O2 adsorbed on Hf/N-terminated HfN(100) by detailed balance with unit sticking on r2SCAN+rVV10//rev-vdW-DF2 (remark: the same calculation in rev-vdW-DF2 missed its lab check on binding energies; the program warned about an electronic state) => log10 of the desorption rate constant in s⁻¹ at 200 °C -30.4, log10 of the desorption rate constant in s⁻¹ at 300 °C -22.2, log10 of the desorption rate constant in s⁻¹ at 400 °C -16.5
a-Ta2O5 (4.7 OH/nm²), reaction [C6H5N]H* + Hf(NMe2)4 → [C6H5N]Hf(NMe2)3* + HNMe2 (Hf(NMe2)4 = tetrakis(dimethylamido)hafnium) at a full inhibitor layer of aniline (bound by aniline + OH* → C6H6N* + H2O; 3.9 per nm²), 1.27 nm² cell by ωB97M-V//r2SCAN+rVV10 (remark: not checked against measurements; one patch of a glass that a learned potential made; the slab has a lower form) => ΔEr for non-interacting reactants going to non-interacting products 0.14 eV
balanced reaction Ru(CH2CHCHCH2)(CO)3(g) + 4 HCOOH(g) ⟶ Ru(s) + 7 H2(g) + 11 CO(g) by ωB97M-V with measured sublimation enthalpies (remark: this method missed its lab check) => ΔH_rxn(298 K) 7.07 eV
IrO2 in P42/mnm, no. 136, H_i center, most stable site, H next to 1 O by r2SCAN (remark: rough, from a coarse k-mesh) => relaxation volume 3.3 Å^3
gas-phase reaction Zr(CF3)(NMe2)3 → Zr(CF3)(NMe2)2 + NMe2 by ωB97M-V//PBE0-D3(BJ) (remark: not checked against measurements; a species has a lower, rearranged form) => bond dissociation enthalpy at 298 K 380.5 kJ mol⁻¹, Gibbs free energy of reaction at 298 K and 1 bar 320 kJ mol⁻¹, Gibbs free energy of reaction at 500 K and 1 bar 279 kJ mol⁻¹, Gibbs free energy of reaction at 700 K and 1 bar 238 kJ mol⁻¹
(2×1)-reconstructed Si(100) surface with one Si–NH2 and one Si–H per dimer, all Si–NH2 on the same side of the row, Cl atom (bonded to Hf; one of 4 alike) of intact adsorbed HfCl4, coverage 0.85 per nm² by HSE06 ΔSCF on r2SCAN+rVV10 geometries (remark: its lab check passed, but had no case like this) => Cl 2p3/2 XPS binding energy referred to the vacuum level of the surface before adsorption and calibrated to a single measured peak 202.71 eV
a-SiO2 with 4.1 OH/nm², reaction O-H* + O-ZnMe* → (O)2Zn* + CH4 (later ligand exchange; following O-H* + ZnMe2 → O-ZnMe* + CH4; the grafted Zn is bonded to one O of the surface), 1.45 nm² cell by RPBE//r2SCAN+rVV10 (remark: r2SCAN+rVV10 missed its lab check on barriers; may be largely strain; one patch of a glass that a learned potential made) => Ea 1.39 eV, energy barrier of the reverse surface reaction, from adsorbed products 1.38 eV
surface reaction AlH(CH3)2Cl* + RuCl(CO)3* ⟶ Al(CH3)2Cl* + RuHCl(CO)3* on the Al-terminated RuAl(100) slab by RPBE//rev-vdW-DF2 (remark: this method puts whole depositions too far uphill) => energy of reaction with all species adsorbed separately 0.04 eV